Compound & Space group & System & Functional & Remark & Result \\
\hline
LaF3 (0001) surface & - & top La atom (originally bonded to 9 F) carrying 1 SCH3 (the surface has 1 F fewer), 1.33 nm² surface cell & r²SCAN+rVV10 & - & Bader charge of the La atom 2.34 e; total Bader charge of the ligands -0.64 e; outward displacement of the La atom -0.01 Å; length of the La atom's shortest bond to the surface 2.43 Å; number of the La atom's remaining bonds to the surface 8 \\
3R-MoS2 & - & lanthanum incorporated on the molybdenum sublattice & r²SCAN+rVV10 & - & Bader charge of the La atom (defect charge -2) 1.54 e; Bader charge of the La atom (defect charge -3) 1.50 e \\
ZnTe & F-43m & La on Zn's site & r²SCAN+rVV10 & this charge state isn't settled & Bader charge of the La atom (defect charge -1) 1.53 e \\
rhombohedral GeTe & - & lanthanum incorporated on the germanium sublattice & r²SCAN+rVV10 & - & Bader charge of the La atom (defect charge +1) 1.67 e \\